{"compound": "YbHg2", "space_group": "P6/mmm, #191", "system": "point defect La_{Yb}, substituted fraction x = 1/12", "method": "HSE06 hybrid DFT", "remark": "doubtful: it includes the strain energy of another functional's geometry", "substitution energy E_sub [eV]": -0.43}
{"compound": "tetragonal YC2", "space_group": "I4/mmm, #139", "system": "point defect Ba_{Y}, substituted fraction x = 1/8", "method": "BEEF-vdW", "substitution energy E_sub [eV]": 2.02}